Computed values

Formula; Symmetry; Theory; Result
ThPt2Si2; P4/nmm, no. 129; r2SCAN; ΔE_f -1.2 eV atom⁻¹
half-Heusler lithium zinc antimonide; -; r2SCAN+rVV10, harmonic; "highest lattice vibrational frequency from the r2SCAN meta-GGA 337 1/cm; softest unstable phonon frequency calculated with the r2SCAN functional (negative, or 0 if there is none) 0 1/cm; lowest zone-center optical phonon frequency from r2SCAN (imaginary modes shown as negative) 155 1/cm; Sb phonon band center from r2SCAN 114 1/cm; r2SCAN rms vibrational amplitude of Sb per Cartesian direction at 0 K 0.0397 Å; antimony mean force constant ⟨F⟩ calculated with r2SCAN 119 N/m"